DFT results

SnGeSi4N8 (Pm), neutral Ge-on-Si antisite (site 3 of 4), 28-atom cell, from the pure elements / PET-OMat-S (machine-learned potential) / E_f: 2.23 eV